Simulation summary

crystal & space group & case & functional & remark & result & experimental value \\
\hline
V3Mn3Si2 & R3m, #160 & - & r2SCAN & - & volumetric mass density 6.58 g/cm^3; decomposition energy ΔEd (compound minus competing phases) 45 meV atom⁻¹; energy of cohesion 4.52 eV per atom; total DOS at the Fermi energy 0.41 per eV per atom & - \\
Gd3GaO6 & Cmc21 & - & HSE06 & - & calculated band gap 5.28 eV & - \\
double perovskite Ca2ScSbO6 & - & - & Boltzmann equation in the hybrid HSE06 & - & fractional contribution of the wave-like channel to κph at T = 300 K (BTE, HSE06 force constants) 8.00 %; HSE06 Boltzmann-transport lattice thermal conductivity anisotropy (highest/lowest direction) at 300 K 1.09; lattice contribution to the thermal conductivity at 300 K, minimized over direction (Boltzmann equation, HSE06 hybrid functional) 6.48 W/m-K; mean frequency-normalised phonon linewidth at 300 K from HSE06 Boltzmann transport 1.90 %; orientation-averaged phonon thermal conductivity at 300 K calculated with the HSE06 hybrid functional 6.7 W/m-K & - \\
HgTi(AsO4)2 & C2/m, #12 & - & HSE06, on the structure from r²SCAN, of the electrons alone, at long wavelengths & - & birefringence Δn calculated with HSE06 0.115; refractive index n (HSE06) 1.872 & - \\
LaIr2Ge2 & P4/nmm & - & r2SCAN & - & atomic volume 18.7 Å3/atom & - \\
Zr4AlC3 & P63/mmc & - & r2SCAN & - & width of the hyperbolic energy window 0.00 eV; chroma C* 3; CIE L* 74; a* 3; CIE 1976 colour parameter b* 2; smallest eigenvalue of the plasma frequency tensor 1.62 eV & - \\
D88 Zr5Si3 & - & (10-12) slab & r2SCAN & - & WF 3.80 eV & - \\
Cr3IrN & Pm-3m, #221 & (310) slab & r2SCAN & - & WF 4.09 eV & - \\
V4O7 (tetravanadium heptoxide) & P-1, #2 & - & HSE06 & - & thermal-conductivity-weighted median phonon mean free path at 300 K from HSE06 BTE calculations 56.4 nm; 4-phonon scattering normalised by total scattering for heat-transporting modes at 300 K (phonon Boltzmann equation, HSE06 hybrid DFT) 2.5 % & - \\
Hf4CO & P21/c, #14 & - & r2SCAN & - & bulk modulus 181 GPa & - \\
In2Ga & I4/mcm, #140 & - & isotropic Eliashberg theory in PBEsol & - & superconducting critical temperature Tc from the isotropic Eliashberg equations 4.2 K & - \\
La(CN2)F & Cmcm & - & r²SCAN+rVV10 & - & largest longitudinal-mode acousto-optic figure of merit 3.38 10⁻¹⁵ s³/kg; highest value of the Brillouin figure n⁷p²/(ρv) 222.9 10⁻⁹ m² s/kg; pressure derivative of the average refractive index (dn/dP) 3.52 10⁻³ per GPa; max. stress optical coefficient (SOC) 10.4 per TPa & - \\
Cd3ZnS4 & I-42m, #121 & - & r2SCAN & - & κ_lat along the a axis at 300 K from the phonon Boltzmann equation in r2SCAN 9.90 W/m-K; component of the lattice thermal conductivity tensor along b at 300 K (DFT-r2SCAN, BTE) 9.90 W/m-K; κL,c(300 K) from DFT (r2SCAN) + phonon BTE 9.04 W/m-K; mean free path above which phonons carry half of the heat at 300 K (Boltzmann transport, r²SCAN) 172.0 nm; average lattice thermal conductivity κL at 300 K without isotope scattering (Boltzmann transport equation, r2SCAN) 10.01 W/m-K; 4ph scattering rate Γ_4ph normalised by the total rate for heat-carrying modes at 300 K (BTE with r2SCAN force constants) 25.4 % & - \\
AcMg2Cu & Cmcm, #63 & - & r2SCAN & - & atomic volume 25.1 Å3/atom & - \\
NaSrAs & P-62m, #189 & - & perturbation theory (r²SCAN) & - & optical dielectric constant (AMSET input) 7.3 & - \\
YAgTe2 & P-421m & - & r²SCAN+rVV10 & - & κ_lat along the a axis at 300 K from the phonon Boltzmann equation in r2SCAN 1.13 W/m-K; component of the lattice thermal conductivity tensor along b at 300 K (DFT-r2SCAN, BTE) 1.13 W/m-K; κL,c(300 K) from DFT (r2SCAN) + phonon BTE 1.14 W/m-K; mean free path above which phonons carry half of the heat at 300 K (Boltzmann transport, r²SCAN) 21.1 nm; average lattice thermal conductivity κL at 300 K without isotope scattering (Boltzmann transport equation, r2SCAN) 1.13 W/m-K; 4ph scattering rate Γ_4ph normalised by the total rate for heat-carrying modes at 300 K (BTE with r2SCAN force constants) 12.8 % & - \\
Fe3GaSi2 & P4/mmm, #123 & - & r2SCAN & - & magnetic moment 0.00 μB per atom & - \\
Sc5Pd2 & Cccm, #66 & - & r2SCAN & - & modulus of rigidity 24 GPa; modulus of elasticity 66 GPa & - \\
KCu2NbSe4 & Ama2 & - & r²SCAN+rVV10 & - & volumetric mass density 4.72 g/cm^3; decomposition energy ΔEd (compound minus competing phases) -3 meV atom⁻¹; energy of cohesion 4.18 eV per atom & - \\
LiAlTiO4 & Imma & - & r²SCAN+U+rVV10 & - & κph,a (300 K, r2SCAN+U BTE) 8.36 W/m-K; b-axis lattice thermal conductivity κl at T = 300 K from Boltzmann transport theory at the r²SCAN+U level 13.90 W/m-K; lattice thermal conductivity along the c axis at 300 K (BTE, r2SCAN+U) 7.58 W/m-K; four-phonon scattering fraction for heat-carrying modes at 300 K from the Boltzmann transport equation with r2SCAN+U 13.3 %; Λ50 (r2SCAN+U phonon BTE, 300 K) 14.9 nm; orientation-averaged κph at 300 K with all elements monoisotopic (Boltzmann transport, r2SCAN with a Hubbard U correction) 10.04 W/m-K & - \\
Ag4(SO4)Te & P213 & (100) surface & r2SCAN & - & VBM depth below vacuum 6.20 eV & - \\
HfZrSeS5 & Pm, #6 & - & HSE06 & - & calculated band gap 1.81 eV & - \\
Ag2SiSe3 & Cmc21, #36 & - & AMSET without the carriers' screening of phonons (r²SCAN's bands fitted to HSE06's, with spin-orbit coupling) & - & peak n-type thermoelectric power factor S²σ at 600 K along the most favorable axis, from AMSET 6.3 μW/(cm K²); electrical conductivity σ calculated with AMSET for 10¹⁹ cm⁻³ electron doping at 600 K 140 S/cm; AMSET carrier mobility at an n-type doping level of 10¹⁹ cm⁻³ and T = 600 K 87 cm²/Vs & - \\
La3Ga3Al & C2/m, #12 & - & r²SCAN+rVV10, for the best-conducting or the mean polarisation & above a zero of ε1 at 0.64 eV that is too damped to count & lowest plasmon energy (best-conducting or mean polarization) 12.62 eV & - \\
Hf6C5O & C2/m, #12 & - & r2SCAN & - & formation energy -1.42 eV per atom & - \\
Ba2HfTiO6 & Fm-3m, #225 & - & r2SCAN & - & magnetic moment 0.00 μB per atom & - \\
Mg2HgZn2Se5 & Cmc21, #36 & temperature: 300 & Boltzmann equation in r²SCAN+rVV10 & - & r2SCAN BTE lattice thermal conductivity at 300 K, averaged over x, y and z 1.91 W/m-K; r2SCAN BTE phonon thermal conductivity κph in the direction of poorest heat conduction at 300 K 1.36 W/m-K; ratio of largest to smallest principal lattice thermal conductivity at 300 K from the phonon Boltzmann equation at the r²SCAN level 1.97; r2SCAN Boltzmann-equation mean phonon linewidth relative to frequency at 300 K 2.08 %; Wigner coherence term as a fraction of the total lattice thermal conductivity at 300 K (r2SCAN, Boltzmann transport) 8.25 % & - \\
In3Se2 & R-3m, #166 & - & r²SCAN+rVV10 & - & atomic volume 26.3 Å3/atom & - \\
MgZn3Te4 & I-42m, #121 & carriers: holes & PBEsol, with HSE06's band energies & - & hole mobility μh along the most favorable axis, calculated with full matrix elements 100 cm²/Vs; μh ⊥ c (tetragonal, trigonal or hexagonal) 100 cm²/Vs; c-axis hole mobility (tetragonal, trigonal or hexagonal crystal) 100 cm²/Vs; product of the hole mobility and the 3/2 power of the relative DOS effective mass 79 cm²/Vs; hole momentum relaxation time 33 fs; thermopower magnitude at a hole density of 10¹⁸ cm⁻³ from the same model 440 μV/K & - \\
LaIn3S6 & P21/m, #11 & - & r²SCAN+rVV10 & - & magnetic moment 0.00 μB per atom & - \\
LaCoNi4 & Cmmm & - & r²SCAN+DMFT at 600 K with a fixed double counting, paramagnetic, with an assumed rate for phonons & with mostly assumed scattering & paramagnetic DMFT Seebeck coefficient at 600 K -12 μV/K & - \\
Ge2As2Te5 & P-3m1, #164 & - & rev-vdW-DF2 & - & volumetric mass density 6.23 g/cm^3; decomposition energy ΔEd (compound minus competing phases) 7 meV atom⁻¹ & density = 6.3 g/cm³ (trigonal, X-ray density) \\